GaIrRhZn (space group F-43m, cubic), -1.5% biaxial strain in the (110) plane
functional: r2SCAN
lowest optical phonon at the zone centre (negative if imaginary): 163.6 cm⁻¹

Ba4Zn (space group I4/mmm, tetragonal)
functional: PBEsol
computed band gap: 0.00 eV

F5GaK2 (space group P4/mmm, tetragonal)
functional: PET-MAD-S 1.6 (machine-learned potential)
bulk modulus: 29 GPa

GePtSi (space group Imm2, orthorhombic)
functional: optB88-vdW
lowest optical phonon at the zone centre (negative if imaginary): -58.47 cm⁻¹

Ni4Zn3Al (space group I4/mmm)
functional: SevenNet-l3i5 (machine-learned potential)
volume: 12.1 Å³/atom

CuIrRuW (space group Pmmm, orthorhombic)
functional: r2SCAN
volume: 13.8 Å³/atom

CaCl6Pb2 (space group C2/m, monoclinic)
functional: rVV10
formation energy: -1.78 eV/atom

ordered Ga0.25Al0.75P0.5Sb0.5 (space group Cm, monoclinic)
functional: PBEsol
formation energy: -0.28 eV/atom

CaZrO3 (calcium zirconium trioxide) (space group R3c, rhombohedral)
functional: PET-OMAD-S (machine-learned potential)
elastic constant C44: 73.94 GPa
Poisson's ratio (Hill average): 0.289
longitudinal speed of sound in a polycrystal: 7.276 km/s
transverse speed of sound in a polycrystal: 3.960 km/s
elastic Debye temperature: 558.9 K

ordered Sn0.2Ge0.2Si0.6 (space group R3m, rhombohedral)
functional: PET-OMat-S (machine-learned potential)
lowest optical phonon at the zone centre (negative if imaginary): 47.73 cm⁻¹

La2O2Se (lanthanum oxyselenide) (space group I4/mmm, tetragonal), +1% biaxial strain in the (001) plane
functional: r2SCAN
strain normal to the (001) plane: -0.640 %

B8MgTa3 (space group P6/mmm, hexagonal)
functional: PBEsol
formation energy: -0.61 eV/atom